zinc-blende ZnS (F-43m), Ti on Zn's site next to a vacancy of Zn, in the lowest form on its migration path by PBEsol (remark: a rival form or path lies close; not checked against measurements) -> algebraically smallest eigenvalue of P_ij, the elastic dipole tensor, in the 0 charge state (positive if the crystal expands) -2.0 eV, intermediate eigenvalue of the elastic dipole tensor in charge state 0 (positive for lattice expansion) -1.9 eV, maximum eigenvalue of the elastic dipole tensor P_ij for q = 0 (positive = expansive) -1.6 eV
ordinary Si-Si bond with 2 additional fluorine atoms close to the interface between SiO2 and Si0.75Ge0.25(001) coherently strained to Si, 1.5 angstroms inside the Si0.75Ge0.25 from interface 1 by HSE06 (remark: one site in one model; one charge is only metastable; includes a wider rearrangement of the stack; its depth differs with its charge; this method missed its lab check) -> E_t − E_v (+2/0), Si0.75Ge0.25 -0.33 eV, E_t − E_v (+1/0), Si0.75Ge0.25 -0.66 eV